Compound, Space group, Functional, Remark, Result
F12Hg3K4Na, #229, DFT (r2SCAN), -, net magnetization 0.033 T; P(EF) -84 %
Au3BaLa, #63, DFT (r2SCAN), -, bulk resistivity times mean free path along the axis where the product is largest 40.3 ×10⁻¹⁶ Ω m²
Ho3K4Se8Sm, #166, hybrid DFT (HSE06), 4f levels left out, computed energy band gap 2.7 eV
CuS5ScSn2, #36, DFT (r2SCAN), -, ratio of bulk modulus to shear modulus 1.94; longitudinal sound velocity vL 4.57 km/s; transverse acoustic velocity 2.52 km/s; Debye sound velocity vD 2.81 km/s; Debye temperature θD 297 K; minimal lattice thermal conductivity (k_min) 0.67 W/m·K
BiO6VZn2, #2, DFT (r2SCAN), -, 44 component of the elastic stiffness tensor in Voigt notation 25.0 GPa; 55 component of the elastic stiffness tensor in Voigt notation 30.9 GPa; 66 component of the elastic stiffness tensor in Voigt notation 37.3 GPa; 14 component of the elastic stiffness tensor in Voigt notation 1.6 GPa; 15 component of the elastic stiffness tensor in Voigt notation 9.5 GPa; 16 component of the elastic stiffness tensor in Voigt notation -6.1 GPa
C9H12N2O4, #9, r²SCAN+rVV10, -, number of electrons in occupied 2p states per C atom 2.6; centroid of the occupied C 2p PDOS (E_VBM = 0) -4.39 eV; number of electrons in occupied 1s states per H atom 0.7; centroid of the occupied H 1s PDOS (E_VBM = 0) -5.93 eV; number of electrons in occupied 2p states per O atom 4.7; centroid of the occupied O 2p PDOS (E_VBM = 0) -3.06 eV
Ag3CuSb3Se8, R-3m, DFT (r2SCAN), -, mean atoms-in-molecules (AIM) charge on Ag 0.40 e; mean atoms-in-molecules (AIM) charge on Cu 0.63 e; mean atoms-in-molecules (AIM) charge on Sb 1.01 e; mean atoms-in-molecules (AIM) charge on Se -0.61 e
Cu2H2KO10Se2, #12, hybrid DFT (HSE06), -, computed energy band gap 1.5 eV
NaCa2PuO6, P21/c, r²SCAN+U, -, number of electrons in occupied 6d states per Pu atom 1.7; centroid of the occupied Pu 6d PDOS (E_VBM = 0) -3.22 eV; number of electrons in occupied 5f states per Pu atom 4.7; centroid of the occupied Pu 5f PDOS (E_VBM = 0) -1.78 eV; number of electrons in occupied 2p states per O atom 4.8; centroid of the occupied O 2p PDOS (E_VBM = 0) -1.87 eV
MgNi2Y3, #123, DFT (r2SCAN), -, "bare plasma frequency ωpl 4.54 eV; Fermi velocity vF (rms) 4.88 ×10⁵ m/s; ρλ 12.3 ×10⁻¹⁶ Ω m²; ħω_p,min 4.39 eV; max. plasma freq. 4.62 eV; ρλ along the most favorable axis 11.7 ×10⁻¹⁶ Ω m²"
Cl9Cs2Mn3Rb, #166, hybrid DFT (HSE06), -, computed Eg^dir 5.38 eV
BrClCu, #8, r²SCAN+rVV10 shifted to the HSE06 gap, -, refractive index at 589 nm normal to the bc plane 1.86; real part of the refractive index for E ∥ c at 589 nm 2.65; refractive index along the b axis at 589 nm 3.39